Simulation summary

At the GGA-PBEsol level, a single Mo adatom on Ru(0001) with Ir in a quarter of its top layer (remark: not checked against measurements; the added element's arrangement is assumed) shows a hopping diffusion barrier E$_{hop}$ along the lowest-barrier direction of 0.655 eV.

At the GGA-PBEsol level, an isolated Cu adatom on 2 ML of pseudomorphic Cu on Rh(111) (remark: not checked against measurements; the added element's arrangement is assumed) shows a hopping diffusion barrier E$_{hop}$ along the lowest-barrier direction of 0.055 eV.